Q: What does r2SCAN meta-GGA give for NaCrSeS (R3m) (at 300 K)?
A: The median vg of heat-carrying phonons along the κ_max direction is 2.0 km s⁻¹ and the median relaxation time τ of the heat carriers in the direction of maximum thermal conductivity is 7.2 ps.

Q: What does r2SCAN meta-GGA give for PrPS (Pnma) (at 300 K)?
A: The median phonon group velocity (heat-carrying modes, minimum-κ direction) is 1.9 km s⁻¹ and the median lifetime of phonons carrying heat along the worst-conducting direction is 21 ps.

Task: estimate the r²SCAN+rVV10 result for orthorhombic Lu(OH)₂Cl (Pnma, orthorhombic) (300 K).
Answer: median vg of heat-carrying phonons along the κ_max direction 2.0 km s⁻¹ and median relaxation time τ of the heat carriers in the direction of maximum thermal conductivity 7.2 ps

Task: estimate the r2SCAN meta-GGA result for Hf2N2Se (P63/mmc) (at 300 K).
Answer: median vg of heat-carrying phonons along the κ_max direction 1.7 km s⁻¹ and median relaxation time τ of the heat carriers in the direction of maximum thermal conductivity 17 ps

Q: What does r²SCAN+rVV10 give for monoclinic Ga₂Te₅ (C2/m, monoclinic) (300 K)?
A: The median vg of heat-carrying phonons along the κ_max direction is 1.3 km s⁻¹ and the median relaxation time τ of the heat carriers in the direction of maximum thermal conductivity is 15 ps.

Task: estimate the r²SCAN+U+rVV10 result for VBr2 (P-3m1) (at 600 K).
Answer: median vg of heat-carrying phonons along the κ_max direction 1.7 km s⁻¹ and median relaxation time τ of the heat carriers in the direction of maximum thermal conductivity 6.6 ps

Task: estimate the r²SCAN+rVV10 result for orthorhombic TlAgThSe₃ (Cmcm, orthorhombic) (300 K).
Answer: median vg of heat-carrying phonons along the κ_max direction 1.1 km s⁻¹ and median relaxation time τ of the heat carriers in the direction of maximum thermal conductivity 3.0 ps

Q: What does r2SCAN meta-GGA give for BaRu2O6 (P-31m) (at 300 K)?
A: The median vg of heat-carrying phonons along the κ_max direction is 2.1 km s⁻¹ and the median relaxation time τ of the heat carriers in the direction of maximum thermal conductivity is 7.2 ps.